Task: estimate the r²SCAN result for CrIr3 (I4/mmm, no. 139).
Answer: formation energy -0.19 eV/atom

Task: estimate the r²SCAN result for Zr3Ti2Si3 (P63/mcm).
Answer: bulk modulus 139 GPa

Q: What does r2SCAN+rVV10 give for RbGaC9Te2 (Fmmm)?
A: The formation energy is -0.20 eV/atom.

Task: estimate the r²SCAN result for the (001) face of CuGa2Al2Sb3Te2 (I-4m2, no. 119).
Answer: ionization energy 5.13 eV

Q: What does RPBE give for ordered NiGe0.5Si0.5 (P21/m, no. 11) (remark: −0.99 eV on another face)?
A: The adsorption energy of S by RPBE is -0.75 eV.

Q: What does r2SCAN+rVV10 give for NaBa2PI2 (P-3m1, no. 164)?
A: The formation energy is -1.63 eV/atom.

Q: What does r²SCAN give for Ba2TaMoO6 (Fm-3m)?
A: The volume is 13.8 Å³/atom.

Task: estimate the r²SCAN result for ZrFeP (Pnma, no. 62).
Answer: net magnetic moment 0.00 μB/atom

Task: estimate the r²SCAN result for the (10-1) face of RaCu2ThS4 (P21, no. 4) (remark: perhaps lowered by a distortion).
Answer: surface energy 0.47 J/m2

Q: What does r²SCAN give for the (20-1) surface of La4Pt9Ga24 (C2/m)?
A: The surface energy is 1.18 J/m2.

Task: estimate the r2SCANh result for BeSe (C2/m, no. 12).
Answer: computed band gap 0.63 eV
When BeSe (F-43m) is measured, the band gap is 4.2 eV.

Task: estimate the r2SCANh result for Mg3SeS2 (Cc).
Answer: computed band gap 4.31 eV

Task: estimate the r2SCAN+U result for FeAlO3 (C2/m, no. 12).
Answer: formation energy -2.49 eV/atom

Q: What does r²SCAN give for Mn5Ge4O18 (C2/m, no. 12)?
A: The bulk modulus is 131 GPa.

Task: estimate the r²SCAN result for the (01-12) face of (COTe)(CO2)7 (R3, no. 146).
Answer: surface energy 0.04 J/m2

Task: estimate the r²SCAN result for Sc6Os6AuGa16 (Fm-3m, no. 225).
Answer: formation energy -0.49 eV/atom

Q: What does HSE give for Sr5(PO4)3Cl (P63/m, no. 176)?
A: The computed least direct gap is 7.03 eV.

Q: What does r²SCAN give for K2Ge2O3 (I213, no. 199)?
A: The volume is 18.4 Å³/atom.

Task: estimate the r²SCAN result for SrPd2Ge2 (I4/mmm, no. 139).
Answer: net magnetic moment 0.00 μB/atom

Q: What does r²SCAN give for UPdSn (F-43m, no. 216)?
A: The net magnetic moment is 0.00 μB/atom.

Q: What does r²SCAN give for Si29S (I-4, no. 82)?
A: The density is 2.33 g/cm³, the cohesive energy is 4.56 eV/atom and the states at Fermi level is 0.097 per eV per atom.

Q: What does r²SCAN give for the (100) face of Pd3Bi (Pmma, no. 51)?
A: The surface energy is 0.96 J/m2.

Q: What does r²SCAN give for Hf9Ta7N24 (Pm)?
A: The net magnetic moment is 0.00 μB/atom.

Task: estimate the r2SCAN+rVV10 result for Al2SbAs (R3m).
Answer: bulk modulus 65 GPa

Q: What does r²SCAN give for the (100) face of ordered Na0.5Li0.5Te0.5S1.5 (P21/c, no. 14)?
A: The ionization energy is 5.61 eV.

Q: What does r2SCAN+rVV10 give for full-Heusler Ru2HfSn?
A: The shear modulus is 126 GPa and the Young's modulus is 319 GPa.

Q: What does HSE06+D3 give for Pt2BP7F24 (R3m, no. 160)?
A: The volume is 16.6 Å³/atom.

Task: estimate the r²SCAN result for the (111) face of Pd3Tl (Pm-3m, no. 221).
Answer: work function 4.69 eV

Q: What does HSE give for paracostibite (CoSbS)?
A: The computed least direct gap is 1.34 eV and the computed band gap with spin-orbit coupling is 1.32 eV.
In the lab, CoSbS (Pbca) shows a band gap of 0.69 eV (thermal gap from high-temperature resistivity, Arrhenius fit of resistivity) and a band gap of 0.5 eV (pararammelsbergite type, thermal gap, from data above 600 K, resistivity vs temperature).

Task: estimate the r2SCAN+rVV10 result for GdBi17Sb6Se36 (Pm, no. 6).
Answer: density 6.90 g/cm³, energy above competing phases 25 meV/atom and cohesive energy 3.14 eV/atom

Task: estimate the r²SCAN result for delafossite AuAlO2 (R-3m, no. 166).
Answer: binding energy of a hydrogen-like donor 72.4 meV, orbital radius of a hydrogen-like donor 8.2 Å and static permittivity that screens a point charge 11.7

Q: What does HSE give for CaMgSe2 (R-3m, no. 166)?
A: The computed band gap is 3.36 eV.